First-principles data

Q: What does r2SCAN+rVV10 give for tricarbonyl(trimethylenemethane)ruthenium adsorbed on a full inhibitor layer of pivalic acid (bound by tBuCOOH + OH* → C5H9O2* + H2O; 2.8 per nm²) on amorphous SiO$_{2}$ with 4.1×10¹⁴ OH/cm² (A = 1.45 nm² per cell) (remark: one patch of a glass that a learned potential made; the slab has a lower form)?
A: The shortest distance from the molecule's H to an inhibitor's O is 2.47 Å, the height of the precursor's Ru above the undisturbed layer's top heavy atom is 0.0 Å and the net Bader charge of the adsorbed molecule is 0.00 e.